[r2SCAN] W2Ge in P-3m1: DOS within ~0.2 eV of E_F = 0.506 states/eV per atom, mean Fermi speed = 6.252 10⁵ m/s, unscreened plasma energy averaged over polarisation directions = 6.442 eV, free-carrier plasma energy in the ab plane = 5.449 eV, Drude ħω_p (c-axis component) = 8.070 eV, direction-averaged ρλ = 9.193 10⁻¹⁶ Ω m²
[PET-MAD-S 1.6 (machine-learned potential)] SrLaAg2Sb2 (strontium lanthanum silver antimonide) in P-3m1: V/N = 27.8 A^3/atom